DFT-LDA run on rhombohedral GaInSTe [R3m], Cm configuration, 100% heteroatomic pairs (remark: doubtful: it includes the strain energy of another functional's geometry) finished: energy per atom referenced to the Pm-ordered phase with 100% unlike pairs = -17.05 meV per atom